hexagonal TaMnB4 [P63mc], ferromagnetic
functional: PBE
remark: doubtful: it includes the strain energy of another functional's geometry
formation energy from the elements: -0.44 eV atom⁻¹

rhombohedral GeTiCSn [R3m]
functional: rev-vdW-DF2
density of states within about 0.2 eV of the Fermi energy: 0.630 states/eV per atom
⟨v_F⟩: 4.484 10⁵ m/s